Computed values

r2SCAN+rVV10 gives the clean (100) surface of cubic TaN after uptake of 15.6 Cl atoms/nm² (0.77 nm² supercell) (remark: a rebuilt layer, which a real surface needn't reach; from a provisional projection; r2SCAN+rVV10's magnetism here may be an artefact; the slab may be too thin; the starting surface has a lower form) an average ICOHP(Cl–Ta) (added Cl bound to 2 Ta, one or more of which sit over 0.6 Å above it) of -3.57 eV and a mean chlorine–tantalum bond order from ICOBI for added chlorine that is 2-fold coordinated by tantalum and sits over 0.6 Å below at least one of those atoms of 0.47.